Calculated properties

PBEsol run on Fe7Hf2 (C2/m) finished: DOS within ~0.2 eV of EF = 0.992 states/eV per atom, degree of spin polarisation around EF = -21.86 %, maximum atom-resolved spin moment = 2.113 Bohr magnetons
r²SCAN run on Na2Ga2GeSn (P-6m2) (remark: doubtful) finished: DOS within ~0.2 eV of EF = 0.327 states/eV per atom